Within r2SCAN meta-GGA, NaCo4As12 (Im-3) is found to have a maximum on-site magnetic moment of 0.25 Bohr magnetons, a saturation magnetisation μ_0M_s of 0.039 T, an absolute value of the spin polarization at EF of 71 % and a magnetic energy difference ΔE = E_other − EFM (lowest-energy other order) of 5 meV per magnetic atom.
Within HSE06 with spin-orbit coupling, Bi4 Hg3 Sb2 (P-3m1) is found to have a spin–orbit lowering of the HSE06 gap Eg of 0.00 eV.